Calculated properties

Compound; Space group; Functional; Result; measured
SrLaInO4; Pnma, no. 62; r²SCAN; "crystal density 6.49 g/cc; energy relative to competing phases 43 meV/atom; energy of cohesion 5.60 eV per atom"; -
Ti6Ga2O; P-3m1, no. 164; r²SCAN; "crystal density 5.57 g/cc; energy relative to competing phases 9 meV/atom; energy of cohesion 5.04 eV per atom; density of states at the Fermi level 0.70 per eV per atom"; -
TaNb2Be2; P4/mbm, no. 127; r²SCAN; "crystal density 8.99 g/cc; energy relative to competing phases -6 meV/atom; energy of cohesion 5.86 eV per atom; density of states at the Fermi level 0.84 per eV per atom"; -
Sc3B4; Immm; r²SCAN+rVV10; "crystal density 3.55 g/cc; energy relative to competing phases 68 meV/atom; energy of cohesion 6.13 eV per atom; density of states at the Fermi level 0.40 per eV per atom"; -
KPrTe2; R-3m, no. 166; r²SCAN+rVV10; "crystal density 4.83 g/cc; energy relative to competing phases -127 meV/atom"; -
YMoB4; Pbam; r²SCAN+rVV10; "crystal density 5.99 g/cc; energy relative to competing phases -42 meV/atom; energy of cohesion 6.61 eV per atom"; -
LaCrO3 (lanthanum orthochromite); Pnma, no. 62; r²SCAN+rVV10; "crystal density 6.83 g/cc; energy relative to competing phases -144 meV/atom; energy of cohesion 6.56 eV per atom"; density 6.74 g/cm³ (perovskite)
Gd2ZrO5; Cmcm, no. 63; r²SCAN; "crystal density 6.23 g/cc; energy relative to competing phases 54 meV/atom; energy of cohesion 7.20 eV per atom"; -
Bi4CdSe7; P-3m1; r²SCAN+rVV10; "crystal density 7.43 g/cc; energy relative to competing phases 3 meV/atom; energy of cohesion 3.02 eV per atom"; -
tetragonal LaPt2Ge2; -; r²SCAN+rVV10; "crystal density 11.64 g/cc; energy relative to competing phases 11 meV/atom; energy of cohesion 5.95 eV per atom; density of states at the Fermi level 0.53 per eV per atom"; -
MnTe7Se8O32; P1, no. 1; r²SCAN; "crystal density 4.72 g/cc; energy relative to competing phases 25 meV/atom; energy of cohesion 3.65 eV per atom"; -
Sc4Sb3Te; P63/mmc, no. 194; r²SCAN+rVV10; "crystal density 5.54 g/cc; energy relative to competing phases 1 meV/atom; energy of cohesion 4.68 eV per atom; density of states at the Fermi level 0.33 per eV per atom"; -